First-principles data

formula; space group; method; remark; mean atomic volume [Å^3/atom]
CsRbPtH2; R3m; SevenNet-l3i5 (machine-learned potential); doubtful: it relaxed to a cell whose proportions differ from the given one's by over 8%; 31.8